Calculated properties

| Crystal | Symmetry | Case | Method | Result |
|---|---|---|---|---|
| Al2RhTi2 | R3m | - | DFT (r2SCAN) | density of states within about 0.2 eV of the Fermi energy 0.808 states/eV per atom |
| Sc2CdO4 | Fd-3m | pressurized to 4 GPa | CHGNet 0.3.0 (machine-learned potential) | volume 13 A^3/atom |
| Ga3AlP2As2 | Cm | pressurized to 3 GPa | SevenNet-0 (machine-learned potential) | volume 21 A^3/atom |
| Ac2ZnO4 | I4/mmm | biaxial ε∥ = +1%, (001) plane | AK13 | hole effective mass mh* harmonically averaged over directions 0.777 m_e |
| Ta2Bi2O7 | Fd-3m | - | PET-OMat-S (machine-learned potential) | Hill shear modulus 34.41 GPa; aggregate Young's modulus Y (VRH) 96.33 GPa; elastic stiffness coefficient c11 194.1 GPa; elastic stiffness coefficient c12 143.3 GPa; elastic stiffness coefficient c44 42.14 GPa; ν_VRH 0.400 |
| CuSiO3 | R-3 | - | DFT (r2SCAN) | density of states within about 0.2 eV of the Fermi energy 0.543 states/eV per atom; spin polarization near EF -100 %; maximum spin magnetic moment on a single atom 0.662 Bohr magnetons |
| Hf3Au5 | P4/mmm | - | DFT (r2SCAN) | volume 19 A^3/atom |
| LuInS3 | Cmc21 | - | BLYP+D3(BJ) | hole effective mass mh* harmonically averaged over directions 0.572 m_e |